Si-I, complex formed by a substitutional Se impurity and O at an interstitial site, charge 0, atom: Se with 4 Si at 2.43 to 2.62 Å and 1 O at 2.91 Å, part of the defect by PBEsol ΔSCF on r2SCAN geometries (remark: such values missed their lab check, which had only other elements; one k-point can split like atoms by about 0.3 eV; less sure, as charge may have moved towards the hole) → core-level Se 3d binding-energy shift (relative to Se on Si's site at charge 0) -0.04 eV
gas-phase silyl group transfer between SiCl₄ and SiH₂Cl₂ producing SiHCl₂SiCl₃ and HCl by CCSD(T)//ωB97X-D3(BJ) (remark: not checked against measurements) → reaction enthalpy at 298 K 91.9 kJ/mol
monoclinic (P21/c) ZrO2 with Gd on 6.25% of the cation sites and F on 3.12% of the anion sites, stress-free, one quasi-random Zr30Gd2O62F2 cell by LDA (remark: not checked against measurements) → energy relative to the polar Pca21 phase -29.0 meV per formula unit
dissociation of gas-phase SO(OH)⁺ into S(OH)⁺ and O by ωB97M-V//ωB97X-D3(BJ) (remark: not checked against measurements) → dissociation energy at 0 K 5.63 eV